| Crystal | Symmetry | Case | Functional | Result |
|---|---|---|---|---|
| Al5Co2Ru3 | P2/m, monoclinic | - | SevenNet-0 (machine-learned potential) | VRH shear modulus G 63.52 GPa; polycrystalline Young's modulus (Hill) 170.9 GPa |
| NiCoO2 | P2/m, monoclinic | - | DFT (PBE) | lattice parameter a 3.032 Å; b lattice parameter 2.895 Å; unit-cell parameter c 4.254 Å; ρ 6.655 g/cm3; ⟨dNN⟩ 2.096 Å; lattice angle β of the conventional cell 90.13 deg |
| ordered Sc0.25Ga0.25Al0.5N | P4mm, tetragonal | ε_[100] = -1%, uniaxial | DFT (PBEsol) | volume per atom 9.4 A^3/atom |
| ordered Ga0.75Al0.25P0.5Sb0.5 | I2_12_12_1, orthorhombic | - | DFT (PBE) | energy difference ΔE with respect to the Pmm2 ordered configuration 0.078 meV atom⁻¹ |
| lanthanum disilicate | P2_1/m, monoclinic | (001) biaxial strain, ε = +1% | DFT (r2SCAN) | hole conductivity effective mass (directional harmonic mean) 1.952 m₀ |
| LuAlO3 | R3c | - | WC | electron effective mass 0.38 m₀ |
| NiCoFe14 | Cmmm, orthorhombic | - | MACE-MPA-0 (machine-learned potential) | lowest optical phonon frequency at Γ (imaginary shown as negative) 111.0 cm⁻¹ |
| Pt3Ag2Cu7 | P-4m2 | - | PET-OMat-S (machine-learned potential) | VRH shear modulus G 48.47 GPa; polycrystalline Young's modulus (Hill) 131.7 GPa; C11 187.2 GPa; C12 145.9 GPa; C13 133.1 GPa; C33 203.1 GPa |